DFT results

PBEsol run on Ag₂MgSiTe₄ (I4̄2m) finished: E_f = -0.22 eV/atom
r2SCAN+rVV10 run on Hg₂Mg₂STe₃ (Cm) finished: theoretical bandgap energy = 0.00 eV
r²SCAN run on Zn₃Au₃Ca(0001) slab (P6₃/m), 10.5 Å film finished: WF = 3.25 eV
optB88-vdW run on HfTiSi (Pnma), (010) surface, 5.5 Å film (remark: doubtful: it includes the strain energy of another functional's geometry) finished: γ_surf = 2.29 J/m²
PBEsol run on Zn₂NiSr₂P₃ (P6₃/mmc), barium replacing strontium, 1 in 12 finished: near-Fermi-level density of states (DOS, window half-width ≈ 0.4 eV) = 0.375 states/eV per atom, largest local spin magnetic moment μ_spin = 0.040 μ_B
MACE-MPA-0 (machine-learned potential) run on CuI₂O₆ (P2₁/m), neutral vacancy on the copper sublattice, 36-atom cell, from the pure elements (remark: doubtful: it includes the strain energy of another functional's geometry) finished: defect formation enthalpy ΔHf = 2.43 eV
r²SCAN run on Ru₂LaGeSi (I4mm), neutral vacancy on the lanthanum sublattice, 25-atom cell finished: mean radial shift ⟨Δr⟩ of the defect's first neighbours (negative if inward) = 0.001 angstrom, maximum displacement of a host atom from its unrelaxed position = 0.026 angstrom
HSE06 run on CeTeCl, slab cut parallel to the (001) plane, about 8 Å thick, with S for the outermost Te finished: ionization potential (IP) = 6.24 eV
r2SCAN+SOC run on Ta5V5Ge6 (Amm2), Ga substituting for Ge (site 2 of 4), 1 in 12 finished: near-Fermi-level density of states (DOS, window half-width ≈ 0.4 eV) = 0.576 states/eV per atom
TASK run on ScYCTe (P6₃mc), neutral vacancy on the tellurium sublattice, 32-atom cell finished: near-Fermi-level density of states (DOS, window half-width ≈ 0.4 eV) = 0.291 states/eV per atom
r²SCAN run on Ni₂SrF₆ (P3̄1m), platinum replacing nickel, 1 in 6 finished: lattice parameter a = 5.346 angstrom, c-axis length = 5.168 angstrom, average of the 6 shortest interatomic distances from the doping site = 2.214 angstrom, atomic volume change ΔΩ/Ω0 = 2.842 %
HSE06 run on stannite CdCu₂GeTe₄, tin replacing tellurium, 1 in 16 (remark: doubtful: it includes the strain energy of another functional's geometry) finished: substitution energy E_sub = 2.10 eV
PBEsol+DMFT run on RhNaS₂(101̄0) slab (P3̄m1), 9.3 Å film finished: largest paramagnetic-state d-shell local moment at long times = 0.034 μ_B, maximum equal-time d-shell moment = 1.175 μ_B
r²SCAN run on Sn₃Cu₂(0001) slab (R3̄c), 10.5 Å film finished: near-Fermi-level density of states (DOS, window half-width ≈ 0.2 eV) = 0.467 states/eV per atom
HISS run on BaH5O3Br (P4/nmm), N substituting for O (1-fold site), 1 in 12 (remark: doubtful) finished: theoretical largest spacing between adjacent energy levels near the Fermi level = 3.814 eV
HSE06 run on ZnAgHf, slab cut parallel to the (112̄0) plane, about 9 Å thick finished: near-Fermi-level density of states (DOS, window half-width ≈ 0.2 eV) = 0.744 states/eV per atom
MACE-MPA-0 (machine-learned potential) run on LaNa₃Cl₆ (R3̄), neutral sodium interstitial, 30-atom cell, from the pure elements finished: defect formation enthalpy ΔHf = -0.77 eV
r²SCAN run on MoNb₂ZrN₄ (P3m1) finished: E_f = -1.15 eV/atom
MGGAC run on AgPt₂ (P3) finished: near-Fermi-level density of states (DOS, window half-width ≈ 0.4 eV) = 0.717 states/eV per atom
r²SCAN run on H₈CdCuO₄Cl₄ (P1̄), neutral vacancy on the oxygen sublattice (3-fold site), 36-atom cell, from the pure elements (remark: doubtful: it includes the strain energy of another functional's geometry) finished: defect formation enthalpy ΔHf = 3.91 eV
WC run on Ir₉ZrHf₂ (P4/mmm) finished: near-Fermi-level density of states (DOS, window half-width ≈ 0.4 eV) = 0.751 states/eV per atom
HSE06 run on Pd2AgSn (P4/mmm), Au substituting for Pd (next to 8 Pd and 4 Sn), 1 in 16 finished: near-Fermi-level density of states (DOS, window half-width ≈ 0.4 eV) = 0.406 states/eV per atom
SCAN+rVV10 run on InBiSb₂Se₆ (Cm), two-dimensional (2D) nanosheet, 1 layer finished: theoretical direct band gap = 1.268 eV
HSE12s run on CaSrSi(110) slab (F4̄3m), 7.8 Å film finished: ionization potential (IP) = 3.29 eV
r2SCAN+rVV10 run on Ga₂Pt₂Ca(100) slab (P4/nmm), 8.2 Å film finished: near-Fermi-level density of states (DOS, window half-width ≈ 0.2 eV) = 0.431 states/eV per atom
r²SCAN run on RbHg2InTe4 (I222), (010) surface, 13.2 Å film finished: ionization potential (IP) = 5.72 eV
GW (G₀W₀@r2SCAN) run on ilmenite-type TiMgO₃ finished: theoretical largest spacing between adjacent energy levels near the Fermi level = 5.912 eV, theoretical energy separation between the highest filled and lowest empty states = 5.912 eV [measured: band gap 3.7 eV (298 K)]
PBEsol run on AgCo₂S₄ (I4₁/amd) finished: lattice parameter a = 6.784 angstrom, c-axis length = 9.591 angstrom
PBEsol run on Al₂Ru (I4/mmm), antimony replacing ruthenium, 1 in 9 (remark: doubtful) finished: substitution energy E_sub = 5.15 eV
r²SCAN run on PdPt₉Hf₂ (P4/mmm), neutral palladium on the hafnium site, 24-atom cell, from the pure elements (remark: doubtful) finished: defect formation enthalpy ΔHf = 4.68 eV
r2SCAN+D3(BJ) run on BiSb₃SeTe₅ (Cm) finished: lattice parameter a = 20.70 angstrom, b lattice parameter = 4.270 angstrom, c-axis length = 7.389 angstrom, density ρ = 6.620 g/cm^3, ⟨dNN⟩ = 2.949 angstrom, angle between the a and c axes of the conventional cell = 97.28 °
PBEsol run on ZnCd₂MgO₄ (C2/m) finished: GH = 61.03 GPa, Hill-averaged Young's modulus = 161.9 GPa, Voigt-Reuss-Hill Poisson ratio ν_VRH = 0.327, longitudinal sound velocity vl (polycrystalline) = 5.811 km s⁻¹, polycrystalline shear wave velocity = 2.949 km s⁻¹